* amorphous In-Ga-Zn oxide (In:Ga:Zn = 3:2:1), Zn atom (bonded to 4 O at 1.93 to 2.06 Å), defect-free, quenched sample 4: LAK on r2SCAN geometries (remark: such values missed their lab check; a learned potential made the glass) QCC C_Q for Zn-67 22.0 MHz
* amorphous In-Zn oxide (In:Zn = 5:1), O atom (bonded to 4 In at 2.16 to 2.43 Å), defect-free, quenched sample 4: r2SCAN with semicore states (remark: such values missed their lab check; a learned potential made the glass) ¹⁷O NMR quadrupolar coupling parameter C_Q 2.18 MHz